Calculated properties

| Compound | Symmetry | Method | E_form [eV atom⁻¹] |
|---|---|---|---|
| PtV2Si2 | Immm | r2SCAN | -0.51 |
| Ni3ZrB | Pm-3m | LDA | -0.37 |
| Ga4BP5 | I-4m2 | PBEsol | -0.28 |
| CuAg2SbO4 | P1 | r2SCAN | -0.67 |